| Formula | Space group | Theory | B0 [GPa] |
|---|---|---|---|
| Y4AsBiSb2 | Cmmm | DFT (PBEsol) | 68 |
| Au1 Ni1 Te1 | F-43m | DFT (PBEsol) | 120 |